Formula, Symmetry, Case, Method, Remark, Result
AlSb (aluminum antimonide), No. 216, "Au substituting for Al at the Sb core of a 30° Shockley partial, Burgers vector 1/6⟨112⟩, line along ⟨110⟩, glide plane (111), core structure: glide set, with its core atoms paired along the line, one defect per 17.5 Å of line", r2SCAN, not checked against measurements, (+1/0) transition level above the bulk valence band maximum for the defect in bulk material 0.03 eV; (0/-1) transition level above the bulk valence band maximum for the defect in bulk material 0.32 eV; (-1/-2) transition level above the bulk valence band maximum for the defect in bulk material 0.65 eV
ZnO (zinc(II) oxide), No. 186, "As_O at an a-type edge threading dislocation, Burgers vector 1/3⟨11-20⟩, line along [0001], glide plane (1-100), core structure: 8 ring, one defect per 10.4 Å of line", r2SCAN, not checked against measurements, "charge transition level ε(+1/-1) at the dislocation core, relative to the bulk VBM 1.07 eV"
SiC (silicon carbide), No. 216, "fluorine on the carbon sublattice at the C-core 90° Shockley partial dislocation, Burgers vector 1/6⟨112⟩, line along ⟨110⟩, glide plane (111), core structure: glide set, with the double-period reconstruction, one defect per 12.3 Å of line", r2SCAN, not checked against measurements; an electronic state is unsure, (+3/+2) transition level above the bulk valence band maximum for the defect in bulk material 0.66 eV; (+2/+1) transition level above the bulk valence band maximum for the defect in bulk material 0.87 eV
GaP, F-43m, "Ni on Ga's site at the P core of the Lomer edge dislocation, Burgers vector 1/2⟨110⟩, line along ⟨110⟩, glide plane (001), core structure: 5/7 ring, one defect per 15.4 Å of line", HSE06 on r2SCAN geometries, "not checked against measurements; includes the potential of a charged line, which depends on the cell; the crystal between the cell's cores is strongly sheared", "charge transition level ε(-1/-2) at the dislocation core, relative to the bulk VBM 1.14 eV"
InP (indium(III) phosphide), No. 216, "Si substituting for P at the In core of a 30° Shockley partial, Burgers vector 1/6⟨112⟩, line along ⟨110⟩, glide plane (111), core structure: glide set, with its core atoms paired along the line, one defect per 16.7 Å of line", r2SCAN, "not checked against measurements; includes the potential of a charged line, which depends on the cell", "charge transition level ε(+1/-1) at the dislocation core, relative to the bulk VBM 0.81 eV"
Si (silicon), No. 227, "vacancy-type Frank partial with interstitial Zr at its core,, Burgers vector 1/3⟨111⟩, line along ⟨110⟩, fault plane (111), core structure: 5/7 ring, with every atom fourfold, one defect per 15.4 Å of line", HSE06 on r2SCAN geometries, not checked against measurements, (0/-1) transition level above the bulk valence band maximum for the defect in bulk material 1.07 eV
GaAs (gallium(III) arsenide), No. 216, "Te substituting for As at the As core of an intrinsic (vacancy-type) Frank partial, Burgers vector 1/3⟨111⟩, line along ⟨110⟩, fault plane (111), lowest core structure found, one defect per 16.0 Å of line", r2SCAN, "not checked against measurements; includes the potential of a charged line, which depends on the cell", "charge transition level ε(+1/-1) at the dislocation core, relative to the bulk VBM 0.54 eV"
AlN, P63mc, "interstitial C at the threading screw (c-type) dislocation, Burgers vector [0001], line along [0001], lowest core structure found, one defect per 10.0 Å of line", r2SCAN, not checked against measurements, (-1/-2) transition level above the bulk valence band maximum for the defect in bulk material 3.68 eV